Computed values

Formula, Symmetry, Case, expt., Theory, Result
Pb8Te7I2, Cm, -, -, DFT (PBEsol), density 7.72 g/cm^3
MnFe2P6, #10, -, -, DFT (PBE), density 5.03 g/cm^3; E_hull (compound itself excluded from the hull) 20 meV/atom; atomization energy per atom 4.37 eV atom⁻¹; electronic density of states at the Fermi level N(E_F) 0.31 per eV per atom
BaAc2Th2O8, #166, -, -, DFT (r2SCAN), density 8.83 g/cm^3; E_hull (compound itself excluded from the hull) 18 meV/atom; atomization energy per atom 7.09 eV atom⁻¹
LiCrVO3, #5, -, -, r2SCAN+U, density 4.77 g/cm^3; E_hull (compound itself excluded from the hull) 12 meV/atom
BaCaPt, #62, -, -, DFT (r2SCAN), density 6.71 g/cm^3; E_hull (compound itself excluded from the hull) 31 meV/atom; atomization energy per atom 4.00 eV atom⁻¹; electronic density of states at the Fermi level N(E_F) 0.32 per eV per atom
SrMnSb2, #62, -, -, DFT (r2SCAN), density 5.61 g/cm^3; E_hull (compound itself excluded from the hull) -39 meV/atom; atomization energy per atom 3.30 eV atom⁻¹; electronic density of states at the Fermi level N(E_F) 0.01 per eV per atom
Cs2AgNiF6, #63, -, -, r2SCAN+U, density 5.57 g/cm^3; E_hull (compound itself excluded from the hull) 20 meV/atom
(SOF2)(CSF4), P1, -, -, r2SCAN+D4, density 2.15 g/cm^3; E_hull (compound itself excluded from the hull) 179 meV/atom
CoAl2F9, #164, -, -, r2SCAN+U, density 3.18 g/cm^3; E_hull (compound itself excluded from the hull) 34 meV/atom
AgCuB2S4, #82, -, -, DFT (r2SCAN), density 4.40 g/cm^3; E_hull (compound itself excluded from the hull) 57 meV/atom; atomization energy per atom 4.22 eV atom⁻¹
KYTe2, #166, -, -, DFT (r2SCAN), density 4.46 g/cm^3; E_hull (compound itself excluded from the hull) -153 meV/atom; atomization energy per atom 4.05 eV atom⁻¹
NbPt3, #194, -, -, DFT (PBE), density 17.65 g/cm^3; E_hull (compound itself excluded from the hull) 21 meV/atom; atomization energy per atom 6.55 eV atom⁻¹; electronic density of states at the Fermi level N(E_F) 0.61 per eV per atom
LaPt2O4, #88, -, -, DFT (PBE), density 10.45 g/cm^3; E_hull (compound itself excluded from the hull) -25 meV/atom; atomization energy per atom 5.56 eV atom⁻¹; electronic density of states at the Fermi level N(E_F) 0.61 per eV per atom
PtCuBe2, #123, -, -, DFT (r2SCAN), density 10.89 g/cm^3; atomization energy per atom 4.72 eV atom⁻¹; electronic density of states at the Fermi level N(E_F) 0.232 per eV per atom
Mg2WMoO8, #5, no spin, -, DFT (r2SCAN), density 5.21 g/cm^3; atomization energy per atom 5.83 eV atom⁻¹
sulvanite-type Cu3TaS4, P-43m, -, -, r2SCAN+rVV10, density 5.13 g/cm^3; E_hull (compound itself excluded from the hull) -39 meV/atom; atomization energy per atom 4.83 eV atom⁻¹
RbClO4, P4/nbm, -, RbClO4 (Pnma): density 3.04 g/cm³ (298 K), DFT (r2SCAN), density 2.98 g/cm^3; E_hull (compound itself excluded from the hull) 76 meV/atom; atomization energy per atom 2.89 eV atom⁻¹
ZnMnO2, #33, -, -, DFT (r2SCAN), density 5.10 g/cm^3; E_hull (compound itself excluded from the hull) 13 meV/atom; atomization energy per atom 4.35 eV atom⁻¹
(NO2)ClO4, C2/c, -, "density 2.2 g/cm³ (solid, single crystal)", r2SCAN+D4, density 2.34 g/cm^3; E_hull (compound itself excluded from the hull) 125 meV/atom
trigonal K3NaCr2O8, -, -, density 2.767 g/cm³ (hexagonal), DFT (r2SCAN), density 2.82 g/cm^3; E_hull (compound itself excluded from the hull) -9 meV/atom; atomization energy per atom 4.52 eV atom⁻¹
LiTbMgCd4, #119, -, -, DFT (r2SCAN), density 7.09 g/cm^3; E_hull (compound itself excluded from the hull) 20 meV/atom; electronic density of states at the Fermi level N(E_F) 0.33 per eV per atom
Ti3Fe2Co2Sn, R-3m, -, -, DFT (PBEsol), density 7.83 g/cm^3; electronic density of states at the Fermi level N(E_F) 0.49 per eV per atom
CaGaSn, P63/mmc, -, -, DFT (r2SCAN), density 4.95 g/cm^3; atomization energy per atom 3.32 eV atom⁻¹; electronic density of states at the Fermi level N(E_F) 0.10 per eV per atom
Mn3PdRh2Te3, #44, -, -, DFT (r2SCAN), density 8.01 g/cm^3; E_hull (compound itself excluded from the hull) 43 meV/atom; atomization energy per atom 3.96 eV atom⁻¹; electronic density of states at the Fermi level N(E_F) 0.33 per eV per atom
MgRhGa, #129, -, -, DFT (r2SCAN), density 6.27 g/cm^3; E_hull (compound itself excluded from the hull) 23 meV/atom; atomization energy per atom 3.90 eV atom⁻¹; electronic density of states at the Fermi level N(E_F) 0.23 per eV per atom
TiMnPd2, #123, -, -, DFT (r2SCAN), density 8.82 g/cm^3; atomization energy per atom 4.56 eV atom⁻¹; electronic density of states at the Fermi level N(E_F) 0.823 per eV per atom
Li3La3Tl2In, #189, -, -, DFT (r2SCAN), density 6.42 g/cm^3; E_hull (compound itself excluded from the hull) 20 meV/atom; atomization energy per atom 2.98 eV atom⁻¹; electronic density of states at the Fermi level N(E_F) 0.90 per eV per atom
TlAcS4, #125, -, -, DFT (r2SCAN), density 5.76 g/cm^3; E_hull (compound itself excluded from the hull) 52 meV/atom; atomization energy per atom 4.06 eV atom⁻¹
La5Ni24Rh2Ir6, #191, -, -, DFT (r2SCAN), density 10.95 g/cm^3; E_hull (compound itself excluded from the hull) 34 meV/atom; atomization energy per atom 5.26 eV atom⁻¹; electronic density of states at the Fermi level N(E_F) 0.98 per eV per atom
MgHfF6, #148, -, -, DFT (r2SCAN), density 4.40 g/cm^3; E_hull (compound itself excluded from the hull) -10 meV/atom; atomization energy per atom 5.66 eV atom⁻¹
LuFe5Al7, Imm2, -, -, DFT (r2SCAN), density 5.76 g/cm^3; E_hull (compound itself excluded from the hull) -3 meV/atom; atomization energy per atom 4.42 eV atom⁻¹; electronic density of states at the Fermi level N(E_F) 0.35 per eV per atom
NaPF6, Fm-3m, -, density 2.369 g/cm³ (298 K), DFT (r2SCAN), density 2.39 g/cm^3; atomization energy per atom 4.17 eV atom⁻¹